PBEsol predicts that HfZrGeSnO₈ (I4̄) (remark: doubtful) has a hole effective mass mh* harmonically averaged over directions of 3.057 m0.
AM05 gives cubic SrTiO3 (Pm-3m) (remark: doubtful) a hole effective mass mh* harmonically averaged over directions of 1.127 m0.
mBJ predicts that BiGaO₃ (bismuth gallium oxide) (P6₃/mmc) has a hole effective mass mh* harmonically averaged over directions of 1.469 m0.
PBEsol predicts that Zr₃Si₃N₈ (P6̄) (at the lattice parameters of Ge₃Si₃N₈) has a hole effective mass mh* harmonically averaged over directions of 0.685 m0.